First-principles data

According to LDA, Hf₃SnO₈ (P4̄3m) has a me* of 0.79 m₀.
At the PBE+D3(BJ) level, magnesium metagermanate (P4mm) (at p = 0.5 GPa) (remark: doubtful) shows a harmonic average of the effective mass of holes over crystal directions of 1.171 m₀.
According to r²SCAN, In₃GaP₄ (Cm) (ε_[001] = -0.5%, uniaxial) has a V/N of 24 Å^3/atom.
At the rev-vdW-DF2 level, CaZrFe₄ (F4̄3m) shows a calculated band gap of 0.0 eV.